compound & space group & case & method & remark & result \\
\hline
wurtzite-structure ZnO with 33.3% of its cation sites occupied by Be & - & stress-free, one quasi-random Zn32Be16O48 cell, single domain & r²SCAN+rVV10 & - & clamped-ion term e33^(0) -0.63 C/m²; internal-strain term of e33 1.67 C/m²; C33 (clamped-ion) 367 GPa \\
GaN (P63mc) with Ge on 2.78% of the Ga sites (1.2×10²¹ cm⁻³) & - & periodic array of neutral dopants, at the undoped r2SCAN lattice, no spin-orbit coupling & HSE06 on r²SCAN geometries & this method missed its lab check & computed ΔE$_g$ (undoped host, same electron density, jellium background) -0.132 eV; optical band gap widening (undoped host, same electron concentration, jellium background) 1.437 eV; optical effective mass m*$_{opt}$ of the dopant-free host with as many extra electrons and a uniform neutralizing background 0.436 m_0; unscreened plasma frequency of the undoped host with the same number of electrons in a jellium background 1.96 eV \\
gaseous YCl3(NHMe2) & - & name: trichloro(dimethylamine)yttrium & ωB97M-V//ωB97X-D3(BJ) & - & Y 4d character of the excess-electron orbital in the relaxed anion 38 %; Y 5s character of the excess-electron orbital in the relaxed anion 34 %; proportion of the added electron's orbital lying outside the occupied shells of the free atoms at the optimized anion geometry 22 %; RMS orbital radius of the additional electron in the relaxed negative ion 2.3 Å \\
Cl interstitial in 2:1:2 (In:Ga:Zn) amorphous In-Ga-Zn oxide & - & at a site where it rests at charge -1 as a chloride ion, with Cl bonded to Zn at 2.57 Å, In at 2.58 Å, Fermi level at the conduction band minimum, against ½Cl2 & HSE06 (relaxed in HSE06) & a learned potential made the glass; not checked against measurements; one site in one model & E^f (q = -1) -1.30 eV \\
gas-phase dissociative ionization e⁻ + AlCl2(OSiMe3) → AlCl2 + OSiMe3⁺ (rearranged) + 2 e⁻ & - & - & B2GP-PLYP-D3(BJ)//ωB97X-D3(BJ) & not checked against measurements & 0 K thermochemical limit for the reaction 11.68 eV \\
ZnO (zinc oxide) & - & N$_{\mathrm{i}}$, charge +1, spin 1, about Cs symmetry, nucleus: O with 4 Zn at 1.91 to 1.99 Å, 3.75 Å from the atom with the most spin, mean of 2 alike & DD-PBE0 on HSE06 geometries & - & isotropic part of the ¹⁷O hyperfine tensor -1.96 MHz; anisotropic part b of the ¹⁷O hyperfine interaction (A∥ = a$_{iso}$ + 2b) -0.72 MHz; e²qQ/h for ¹⁷O -1.14 MHz; atomic spin population (Voronoi partitioning) 0.007 electrons \\
orthorhombic N$_2$OSi$_2$ & Cmc2$_1$ & Al$_{\mathrm{Si}}$–H$_{\mathrm{i}}$ center, charge -1, spin 1/2, about C1 symmetry, nucleus: Si with 1 O at 1.62 Å and 3 N at 1.71 to 1.73 Å, 2.89 Å from the atom with the most spin & r²SCAN on HSE06 geometries & this charge is never the stable one; the isotropic part lacks core polarization & isotropic hyperfine constant a(²⁹Si) -1.26 MHz; ²⁹Si anisotropic HFCC A$_{aniso}$ (A∥ = A$_{iso}$ + 2A_aniso) -0.54 MHz \\
Ru(EtCp)2 adsorbed on α-cristobalite SiO2(101) with 2.4 OSiMe3 and 2.4 OH per nm² & - & coverage 0.61 per nm², intact & RPBE-D3//r²SCAN+rVV10 & not checked against measurements; one of several forms of this termination & E$_{ads}$ (negative for stable adsorption) -0.65 eV \\